Crystal, Space group, Method, Result
Cs2PbI4, C2/m, HSE06, calculated bandgap 3.15 eV
tetragonal Ba4Sn3VO12, I4/mmm, r2SCAN+U shifted to the HSE06 gap, photon energy hν at the 1 per micron onset of direct absorption 4.22 eV; calculated absorption onset relative to the band gap 1.37 eV; photon energy hν at the 10 per micron onset of direct absorption 4.38 eV; direct optical absorption coefficient α at λ = 589 nm 0.00 per μm; ideal solar cell efficiency for a 0.5 μm thick absorber with direct absorption only 0.0 %